Calculated properties

TiMo2Se6 (P3m1, trigonal), under +1.8% shear between [1-100] and [11-20]
functional: HSE06+D3(BJ)
D(E) averaged from about 0.2 eV below to about 0.2 eV above EF: 0.065 states/eV per atom

Mn6NiBi2 (P-62m)
functional: rev-vdW-DF2
remark: doubtful
total magnetic moment per atom: 0.02 μ_B/atom

La3Ru2Ge3 (C2/m, monoclinic), ε_biax = +2% in the (010) plane
functional: DFT (r2SCAN)
a-axis lattice constant: 16.64 Å
lattice parameter b: 4.468 Å
length of lattice vector c: 5.359 Å
mass per unit volume: 7.112 g cm⁻³
average nearest-neighbor distance ⟨dNN⟩: 2.728 Å
shortest center-to-vertex distance in the Ge coordination polyhedron: 2.398 Å

BaTaP2 (R-3m)
functional: r²SCAN+SOC
D(E) averaged from about 0.2 eV below to about 0.2 eV above EF: 0.551 states/eV per atom
average electron speed at the Fermi level: 4.302 10⁵ m/s

TaNb5P6 (Amm2, orthorhombic), ε_biax = -3% in the (100) plane
functional: DFT (LDA)
atomic volume: 14.8 A^3/atom

K2AgMnBr6 (C2/m), spins alternating (110) planes
functional: hybrid DFT (HSE06)
max. atomic spin moment ms: 4.189 Bohr magnetons

AuAgF5 (P-1, triclinic)
functional: DFT (r2SCAN)
computed band gap: 0.00 eV

Ru4NiSi5 (C2/m, monoclinic)
functional: DFT (PBEsol)
formation energy: -0.59 eV per atom

InMnI3 (C2/m, monoclinic)
functional: TM
max. atomic spin moment ms: 4.336 Bohr magnetons

Pt2Ni3Ge4 (P3m1)
functional: DFT (r2SCAN)
formation energy: -0.30 eV per atom

Mg2AsN3 (Cmce, orthorhombic)
functional: DFT (r2SCAN)
electron effective mass m*: 0.26 m0

sigma-phase Ta2Al, under biaxial strain of +3.6% in the (110) plane, other dimensions fixed
functional: PET-OMAD-S (machine-learned potential)
strain-induced change in total energy: 50.05 meV/atom
direction-averaged in-plane stress σip (positive for tension): 12.31 GPa